First-principles data

Na2TlPS4 (space group I-42m)
functional: SOGGA
remark: doubtful
electron effective mass m*: 1.28 mₑ

tetragonal PbCdZn₂Se₄ (space group #82)
functional: PBEsol
electron effective mass m*: 0.30 mₑ

tetragonal NaBTiO₄ (space group #82)
functional: PBEsol
remark: doubtful
electron effective mass m*: 4.66 mₑ

monoclinic Na₂LiCa₆N₃Se₃ (space group #12)
functional: PBEsol
remark: doubtful: it relaxed to a cell whose proportions differ from the given one's by over 8%
electron effective mass m*: 0.43 mₑ

monoclinic C₃N₂H₄I (space group #12)
functional: rVV10
electron effective mass m*: 1.63 mₑ

Cs2SrSnGeSe4 (space group Cm)
functional: PBEsol
electron effective mass m*: 0.39 mₑ

Ca2MnI6 (space group R-3)
functional: r2SCAN+rVV10
remark: doubtful
electron effective mass m*: 2.53 mₑ

orthorhombic CdZn₂STe₂ (space group #44)
functional: HISS+SOC
electron effective mass m*: 0.15 mₑ

orthorhombic FrCuO₂ (space group #63)
functional: TM
remark: doubtful
electron effective mass m*: 1.51 mₑ

Mg2TiGeN4 (space group Pmn21)
functional: AM05
electron effective mass m*: 1.16 mₑ

ScGeBiTe4 (space group R3m)
functional: optB88-vdW
electron effective mass m*: 0.50 mₑ

monoclinic Ga₃AlBAs₅ (space group #8)
functional: r2SCAN+D3(BJ)
electron effective mass m*: 0.31 mₑ

monoclinic CuAg₃Zn₂Si₂S₈ (space group #5)
functional: AM05
electron effective mass m*: 0.20 mₑ

triclinic ZrS₂Br₂ (space group #2), 2D sheet, 2 layers
functional: HISS
electron effective mass m*: 3.02 mₑ

Rb4AlIn3Bi4H4 (space group P3m1)
functional: r2SCAN
electron effective mass m*: 0.03 mₑ

monoclinic Sr₂PbS₃ (space group #15)
functional: PBEsol
remark: doubtful
electron effective mass m*: 0.45 mₑ

monoclinic InAl₂Ga₃PAs₅ (space group #8)
functional: PBEsol
electron effective mass m*: 0.05 mₑ

orthorhombic ordered Rb₀.₇₅K₀.₂₅Na₀.₅Li₀.₅Te (space group #42)
functional: SCAN
electron effective mass m*: 0.25 mₑ

orthorhombic BaSr₂TaN₃ (space group #38)
functional: LAK
electron effective mass m*: 0.70 mₑ

trigonal HgGaTeI (space group #156)
functional: HSE06+D3
electron effective mass m*: 0.14 mₑ

monoclinic LuSc₃C₃ (space group #9)
functional: PBEsol
remark: doubtful: the gap is so narrow that the bands may be inverted
electron effective mass m*: 0.09 mₑ

orthorhombic Sc₂BiSbO₈ (space group #71)
functional: mTASK
electron effective mass m*: 0.37 mₑ

ScIn2N3 (space group Immm)
functional: r2SCAN+rVV10+SOC
electron effective mass m*: 0.16 mₑ

trigonal GeBiTe₃ (space group #162), 2D sheet, 4 layers
functional: r2SCAN+D3(BJ)-ATM
remark: doubtful
electron effective mass m*: 0.11 mₑ